{"formula": "H⁻ formation from gas-phase AlHF⁻ by neutral loss of AlF", "xc": "ωB97M-V//ωB97X-D3(BJ)", "remark": "not checked against measurements", "dissociation energy at 0 K [eV]": 1.83}
{"formula": "the gas-phase dissociation EtCOOH⁺ → CH3CH2CO2⁺ (rearranged) + H", "case": "parent molecule: propionic acid", "xc": "ωB97M-V//ωB97X-D3(BJ)", "remark": "not checked against measurements", "dissociation energy at 0 K [eV]": 1.36}
{"formula": "the gas-phase dissociation tBuBr⁻ (in loosely held pieces) → tBu⁻ + Br", "case": "parent molecule: tert-butyl bromide", "xc": "ωB97M-V//ωB97X-D3(BJ)", "remark": "not checked against measurements", "dissociation energy at 0 K [eV]": 3.65}
{"formula": "gas-phase dissociation c-C4H7F⁺ → C4H6F⁺ (SMILES F[C]1CCC1) + H", "case": "parent molecule: fluorocyclobutane", "xc": "ωB97M-V//ωB97X-D3(BJ)", "remark": "not checked against measurements", "dissociation energy at 0 K [eV]": 1.33}